First-principles data

r²SCAN+U predicts that tetragonal AgMnF₆ [I4/mmm] has an electron occupation of the 4d subshell per silver atom of 9.1, an Ag 4d-band center vs. VBM (occupied states) of -2.44 eV, an electron occupation of the 3d subshell per manganese atom of 4.6, a Mn 3d-band center vs. VBM (occupied states) of -4.12 eV, an electron occupation of the 2p subshell per fluorine atom of 5.6 and a F 2p-band center vs. VBM (occupied states) of -2.86 eV. r²SCAN predicts that Y2NiTe [Cmcm] has an electron occupation of the 5p subshell per tellurium atom of 4.5 and a DOS-weighted average of E − E_F over occupied Te 5p states of -3.83 eV. r²SCAN predicts that rhombohedral TlAg(BF₄)₂ [R3̄] has an electron occupation of the 2p subshell per boron atom of 0.8, a B 2p-band center vs. VBM (occupied states) of -6.64 eV, an electron occupation of the 2p subshell per fluorine atom of 5.5 and a F 2p-band center vs. VBM (occupied states) of -4.45 eV. r²SCAN+rVV10 gives triclinic Cd(CH₄N₂S)₂(SCN)₂·2H₂O [P1̄] an electron occupation of the 2p subshell per nitrogen atom of 4.0, a N 2p-band center vs. VBM (occupied states) of -4.91 eV, an electron occupation of the 1s subshell per hydrogen atom of 0.4, a H 1s-band center vs. VBM (occupied states) of -7.80 eV, an electron occupation of the 3p subshell per sulfur atom of 4.4 and a S 3p-band center vs. VBM (occupied states) of -1.89 eV. r²SCAN gives MgZr6Zn2 [C2/m] an electron occupation of the 4d subshell per zirconium atom of 3.2, a DOS-weighted average of E − E_F over occupied Zr 4d states of -1.49 eV, an electron occupation of the 3d subshell per zinc atom of 9.9 and a DOS-weighted average of E − E_F over occupied Zn 3d states of -7.36 eV. r²SCAN gives pararammelsbergite (NiAs₂) an electron occupation of the 3d subshell per nickel atom of 8.7, a DOS-weighted average of E − E_F over occupied Ni 3d states of -2.82 eV, an electron occupation of the 4s subshell per arsenic atom of 1.7, a DOS-weighted average of E − E_F over occupied As 4s states of -11.18 eV, an electron occupation of the 4p subshell per arsenic atom of 3.4 and a DOS-weighted average of E − E_F over occupied As 4p states of -3.76 eV. r²SCAN predicts that Pt6Cu5Al [Cmmm] has an electron occupation of the 5d subshell per platinum atom of 9.1, a DOS-weighted average of E − E_F over occupied Pt 5d states of -3.17 eV, an electron occupation of the 3d subshell per copper atom of 9.7, a DOS-weighted average of E − E_F over occupied Cu 3d states of -2.37 eV, an electron occupation of the 3p subshell per aluminum atom of 2.2 and a DOS-weighted average of E − E_F over occupied Al 3p states of -4.75 eV. r²SCAN gives La2MnNi9 [P4/mmm] an electron occupation of the 5d subshell per lanthanum atom of 2.9, a DOS-weighted average of E − E_F over occupied La 5d states of -2.83 eV, an electron occupation of the 4f subshell per lanthanum atom of 0.3, a DOS-weighted average of E − E_F over occupied La 4f states of -1.73 eV, an electron occupation of the 3d subshell per manganese atom of 5.6 and a DOS-weighted average of E − E_F over occupied Mn 3d states of -2.65 eV. r²SCAN+rVV10 gives orthorhombic Sr₂NiRhGe₂ [Ibam] an electron occupation of the 3d subshell per nickel atom of 8.9, a DOS-weighted average of E − E_F over occupied Ni 3d states of -2.15 eV, an electron occupation of the 4d subshell per rhodium atom of 8.4, a DOS-weighted average of E − E_F over occupied Rh 4d states of -3.00 eV, an electron occupation of the 4s subshell per germanium atom of 1.6 and a DOS-weighted average of E − E_F over occupied Ge 4s states of -8.82 eV. r²SCAN+rVV10 predicts that hexagonal Y₂PdSb₂ [P6₃mc] has an electron occupation of the 5p subshell per antimony atom of 3.8 and a DOS-weighted average of E − E_F over occupied Sb 5p states of -3.26 eV. r²SCAN predicts that orthorhombic CaLaNi₂In₄ [Amm2] has an electron occupation of the 5d subshell per lanthanum atom of 2.3, a DOS-weighted average of E − E_F over occupied La 5d states of -2.35 eV, an electron occupation of the 4f subshell per lanthanum atom of 0.2, a DOS-weighted average of E − E_F over occupied La 4f states of -1.50 eV, an electron occupation of the 3d subshell per nickel atom of 8.9 and a DOS-weighted average of E − E_F over occupied Ni 3d states of -1.66 eV. r²SCAN+rVV10 gives monoclinic GaSbCl₆ [P2₁/c] an electron occupation of the 3p subshell per chlorine atom of 5.4 and a Cl 3p-band center vs. VBM (occupied states) of -1.66 eV. r²SCAN gives RaAlSi4O3N5 [Cmc21] an electron occupation of the 3p subshell per aluminum atom of 0.8, an Al 3p-band center vs. VBM (occupied states) of -4.39 eV, an electron occupation of the 3p subshell per silicon atom of 1.1, a Si 3p-band center vs. VBM (occupied states) of -5.46 eV, an electron occupation of the 2p subshell per oxygen atom of 5.2 and an O 2p-band center vs. VBM (occupied states) of -4.20 eV. r²SCAN predicts that orthorhombic SrCuScSeS₂ [Cmcm] has an electron occupation of the 3d subshell per copper atom of 9.7, a Cu 3d-band center vs. VBM (occupied states) of -2.26 eV, an electron occupation of the 3d subshell per scandium atom of 1.7, an electron occupation of the 4p subshell per selenium atom of 5.0, a Se 4p-band center vs. VBM (occupied states) of -3.30 eV and an electron occupation of the 3p subshell per sulfur atom of 5.0. r²SCAN gives hexagonal BaSrCu₄Si₂ [P6̄m2] an electron occupation of the 5p subshell per barium atom of 6.0, a DOS-weighted average of E − E_F over occupied Ba 5p states of -14.26 eV, an electron occupation of the 3d subshell per copper atom of 9.8, a DOS-weighted average of E − E_F over occupied Cu 3d states of -3.65 eV, an electron occupation of the 3p subshell per silicon atom of 3.9 and a DOS-weighted average of E − E_F over occupied Si 3p states of -3.21 eV. r²SCAN predicts that orthorhombic PtCu₅Ga₂ [Pbam] has an electron occupation of the 4p subshell per gallium atom of 2.6 and a DOS-weighted average of E − E_F over occupied Ga 4p states of -4.40 eV. r²SCAN predicts that orthorhombic Y₂Pd₅Pt [Pbam] has an electron occupation of the 4d subshell per yttrium atom of 2.0, a DOS-weighted average of E − E_F over occupied Y 4d states of -2.85 eV, an electron occupation of the 4d subshell per palladium atom of 9.3, a DOS-weighted average of E − E_F over occupied Pd 4d states of -2.55 eV, an electron occupation of the 5d subshell per platinum atom of 9.1 and a DOS-weighted average of E − E_F over occupied Pt 5d states of -2.72 eV. r²SCAN predicts that Co7Zn [Fm-3m] has an electron occupation of the 3d subshell per cobalt atom of 7.8, a DOS-weighted average of E − E_F over occupied Co 3d states of -2.83 eV, an electron occupation of the 3d subshell per zinc atom of 9.9 and a DOS-weighted average of E − E_F over occupied Zn 3d states of -7.77 eV. r²SCAN gives orthorhombic Pd₇Se₄ [P2₁2₁2] an electron occupation of the 4d subshell per palladium atom of 9.2, a DOS-weighted average of E − E_F over occupied Pd 4d states of -2.71 eV, an electron occupation of the 4p subshell per selenium atom of 4.3 and a DOS-weighted average of E − E_F over occupied Se 4p states of -4.44 eV. r²SCAN+U predicts that Ce7TcBr12 [R-3] has an electron occupation of the 5d subshell per cerium atom of 1.7, a DOS-weighted average of E − E_F over occupied Ce 5d states of -3.63 eV, an electron occupation of the 4f subshell per cerium atom of 1.3, a DOS-weighted average of E − E_F over occupied Ce 4f states of -1.58 eV, an electron occupation of the 4d subshell per technetium atom of 6.2 and a DOS-weighted average of E − E_F over occupied Tc 4d states of -2.21 eV. r²SCAN gives CoPt2S4 [Imma] an electron occupation of the 3d subshell per cobalt atom of 7.7, a DOS-weighted average of E − E_F over occupied Co 3d states of -2.01 eV, an electron occupation of the 5d subshell per platinum atom of 8.5, a DOS-weighted average of E − E_F over occupied Pt 5d states of -3.89 eV, an electron occupation of the 3p subshell per sulfur atom of 4.4 and a DOS-weighted average of E − E_F over occupied S 3p states of -4.79 eV. r²SCAN gives trigonal La₂Pd₉Sn₄ [P3̄m1] an electron occupation of the 5s subshell per tin atom of 1.4, a DOS-weighted average of E − E_F over occupied Sn 5s states of -7.96 eV, an electron occupation of the 5p subshell per tin atom of 2.7 and a DOS-weighted average of E − E_F over occupied Sn 5p states of -3.32 eV. r²SCAN predicts that orthorhombic RbGaH₂ [Pnma] has an electron occupation of the 1s subshell per hydrogen atom of 1.2 and a H 1s-band center vs. VBM (occupied states) of -4.15 eV. r²SCAN predicts that tetragonal Ti₂Ir₂In [P4/mbm] has an electron occupation of the 3d subshell per titanium atom of 2.8, a DOS-weighted average of E − E_F over occupied Ti 3d states of -2.33 eV, an electron occupation of the 5d subshell per iridium atom of 8.0, a DOS-weighted average of E − E_F over occupied Ir 5d states of -3.07 eV, an electron occupation of the 5s subshell per indium atom of 1.2 and a DOS-weighted average of E − E_F over occupied In 5s states of -6.29 eV. r²SCAN+rVV10 predicts that triclinic PuC₁₀O₂N₂H₁₀Cl₄ [P1̄] has an electron occupation of the 2p subshell per nitrogen atom of 3.4, a N 2p-band center vs. VBM (occupied states) of -7.01 eV, an electron occupation of the 1s subshell per hydrogen atom of 0.6, a H 1s-band center vs. VBM (occupied states) of -6.40 eV, an electron occupation of the 6d subshell per plutonium atom of 1.6 and a Pu 6d-band center vs. VBM (occupied states) of -3.08 eV. r²SCAN predicts that orthorhombic Y₃Ru₄Ga₄ [Immm] has an electron occupation of the 4d subshell per yttrium atom of 2.0, a DOS-weighted average of E − E_F over occupied Y 4d states of -2.32 eV, an electron occupation of the 4d subshell per ruthenium atom of 7.4, a DOS-weighted average of E − E_F over occupied Ru 4d states of -2.03 eV, an electron occupation of the 4s subshell per gallium atom of 1.1 and a DOS-weighted average of E − E_F over occupied Ga 4s states of -6.77 eV. r²SCAN+U gives tetragonal Ba₂NdCu₂NbO₈ [P4/mmm] an electron occupation of the 4d subshell per niobium atom of 2.6, a Nb 4d-band center vs. VBM (occupied states) of -4.26 eV, an electron occupation of the 2p subshell per oxygen atom of 5.1 and an O 2p-band center vs. VBM (occupied states) of -2.42 eV. r²SCAN predicts that rhombohedral La₂Au₁₇ [R3̄m] has an electron occupation of the 5d subshell per lanthanum atom of 1.9, a DOS-weighted average of E − E_F over occupied La 5d states of -3.47 eV, an electron occupation of the 4f subshell per lanthanum atom of 0.2, a DOS-weighted average of E − E_F over occupied La 4f states of -2.58 eV, an electron occupation of the 5d subshell per gold atom of 9.7 and a DOS-weighted average of E − E_F over occupied Au 5d states of -4.49 eV. r²SCAN predicts that tetragonal ZnGa₅Bi [P4/mmm] has an electron occupation of the 6s subshell per bismuth atom of 1.8, a DOS-weighted average of E − E_F over occupied Bi 6s states of -10.61 eV, an electron occupation of the 6p subshell per bismuth atom of 2.8 and a DOS-weighted average of E − E_F over occupied Bi 6p states of -3.04 eV. r²SCAN predicts that tetragonal Sr₂Cu₃InGe₄ [P4̄m2] has an electron occupation of the 4s subshell per germanium atom of 1.6, a DOS-weighted average of E − E_F over occupied Ge 4s states of -8.42 eV, an electron occupation of the 4p subshell per germanium atom of 3.3 and a DOS-weighted average of E − E_F over occupied Ge 4p states of -2.82 eV. r²SCAN+rVV10 gives rhombohedral TlGdSe₂ [R3̄m] an electron occupation of the 6s subshell per thallium atom of 1.9, a Tl 6s-band center vs. VBM (occupied states) of -4.84 eV, an electron occupation of the 6p subshell per thallium atom of 0.9, an electron occupation of the 5d subshell per gadolinium atom of 1.8, an electron occupation of the 4f subshell per gadolinium atom of 7.1 and a Gd 4f-band center vs. VBM (occupied states) of -5.26 eV. r²SCAN+rVV10 gives orthorhombic KAuPuS₃ [Cmcm] an electron occupation of the 3p subshell per potassium atom of 6.0, a K 3p-band center vs. VBM (occupied states) of -13.61 eV, an electron occupation of the 5d subshell per gold atom of 9.5, an Au 5d-band center vs. VBM (occupied states) of -3.87 eV, an electron occupation of the 6d subshell per plutonium atom of 2.5 and an electron occupation of the 5f subshell per plutonium atom of 5.1.